1. a bilayer of GaSe-type GaInSe2 (Se-Ga-In-Se from the bottom) in AbbA CbbC stacking, sites lettered from the bottom, anions in capitals: rev-vdW-DF2 with spin-orbit coupling (remark: not checked against measurements) computed E$_g$ 0.9 eV
2. GaN:Be,Zr (16.7 and 16.7 cat%, respectively), layered hexagonal structure with the layers fixed flat, 0 GPa, Ga$_{32}$Be$_8$Zr$_8$N$_{48}$ quasirandom supercell, single configuration: HSE06 on r2SCAN+rVV10 geometries (remark: this method missed its lab check) computed E$_g$ (counting any defect levels) 2.2 eV